Task: estimate the PBEsol+D3(BJ) result for HgCu2SiO4 in Pmn21 (-2.25% uniaxial strain along [010]).
Answer: calculated bandgap energy 0.00 eV

Task: estimate the EV93 result for Sr6ZnAl in Pmmm.
Answer: calculated bandgap energy 0.00 eV

Task: estimate the HSE06 result for Al2Li2SiS6 in Cc (on the lattice of Li2Ga2SiS6).
Answer: calculated bandgap energy 4.03 eV

Task: estimate the r2SCAN result for MoWNbTa in P4/nmm.
Answer: calculated bandgap energy 0.00 eV

Task: estimate the evGW0@r2SCAN result for Ga5Al3Te3Se5 in P3m1 (at 1 GPa).
Answer: calculated bandgap energy 1.36 eV

Task: estimate the HSE06 result for CaBaAsH in P63mc (on the lattice of BaCaPH).
Answer: calculated bandgap energy 2.37 eV

Task: estimate the HSE06 result for InAgMgSe2S in P1 (P1 order with 50% unlike pairs).
Answer: calculated bandgap energy 1.49 eV

Task: estimate the r2SCAN+rVV10 result for NiOF3 in C2/m (-2.4% uniaxial strain along [010]).
Answer: calculated bandgap energy 0.00 eV